1. thermal Ni(EtCp)2/O₂ ALD of Ni on Ni(111), doses: 10 Pa for 2 s then 100 Pa for 10 s, with 5 s purges: a mean-field microkinetic model on r2SCAN+rVV10//rev-vdW-DF2 (worse than guessing on published processes) (remark: this model missed its lab check; the growth of metal is probably false, as such processes give oxides; the model has no sink for the precursor's carbon, so any that stays limits growth; no sign that the precursor is stable; saturation is unsure, as dense layers rebuild the surface) high-temperature end of the ALD window for a scan from 50 to 400 °C 400 °C